First-principles data

1. a-BaO-ZrO2-TeO2 (34 mol% BaO and 8 mol% ZrO2, balance TeO2): r2SCAN+rVV10 (remark: a learned potential made the glass) site-averaged Ba Born charge 2.81 e, site-averaged O Born charge -2.01 e, site-averaged Te Born charge 3.39 e, site-averaged Zr Born charge 4.89 e